Computed values

| Formula | Space group | Case | Theory | Linear thermal expansion at 300 K in dynamics under a universal potential [10⁻⁶/K] |
|---|---|---|---|---|
| zirconium tin carbide MAX phase | No. 194 | temperature: 1600 | PET-MAD, by classical dynamics at 300 K | 9.3 |
| MgNiAs | No. 62 | temperature: 1200 | PET-MAD, by classical dynamics at 300 K | 21.7 |
| Ca4Rh6TlP6 | Im-3m | temperature: 1200 | PET-MAD, by classical dynamics at 300 K | 13.0 |
| Lu2ThS | R-3m | temperature: 1200 | PET-MAD, by classical dynamics at 300 K | 10.8 |
| YRu2B2 | No. 70 | temperature: 1200 | PET-MAD, by classical dynamics at 300 K | 7.5 |